Na3BS3 (R-3c) | DFT-PBE | ρ: 1.93 g/cm^3 | energy relative to the most stable decomposition products: 41 meV per atom | E_coh: 3.59 eV atom⁻¹
Cs2LuInBr6 (P21/c) | hybrid DFT (HSE06) | calculated band gap E_g: 3.82 eV
RbCuBr3 (Pbcn) | r2SCAN+rVV10 | largest local moment: 0.49 Bohr magnetons | μ_0M_s: 0.00 T | energy of the lowest non-ferromagnetic order relative to the ferromagnetic state: -11 meV per magnetic atom
MnPtAl (P63/mmc) | DFT-PBE | largest local moment: 3.46 Bohr magnetons | μ_0M_s: 0.00 T | magnitude of the spin polarisation of the Fermi-level density of states: 0.0 % | energy of the lowest non-ferromagnetic order relative to the ferromagnetic state: -45 meV per magnetic atom
Ba2FeMoO6 (I4/mmm), double counting: following, kelvin: 600 | PBEsol+DMFT at 600 K, paramagnetic | paramagnetic DFT+DMFT gap: 0.8 eV | largest dynamically screened local magnetic moment along a single axis in the paramagnetic phase (DMFT): 3.8 Bohr magnetons | largest single-axis instantaneous local moment from dynamical mean-field theory: 3.87 Bohr magnetons
MoIr3 (Pm-3m) | DFT-PBE | shear modulus of elasticity: 213 GPa | modulus of elasticity in tension: 526 GPa
MoSi2-type Zr2Pd (I4/mmm) | DFT (r2SCAN) | shear modulus of elasticity: 50 GPa | modulus of elasticity in tension: 133 GPa
Lu2HfSe4S (C2/m) | hybrid DFT (HSE06) | calculated direct band gap: 1.84 eV
CdPdCl6 (R3) | r2SCAN+rVV10 | cell volume per atom: 24.3 Å³/atom
LaMgSi (P4/nmm) | DFT (r2SCAN) | magnetization M: 0.27 μ_B/atom
Hg3Te2Cl2 (I213) | DFT (r2SCAN) | ρ: 7.28 g/cm^3 | energy relative to the most stable decomposition products: -47 meV per atom | E_coh: 1.75 eV atom⁻¹ [measured: density = 7.12 g/cm³ (powder)]
cubic perovskite CsCdF3 (Pm-3m), start: r²SCAN | GW (G0W0 from r2SCAN) | calculated band gap E_g: 6.98 eV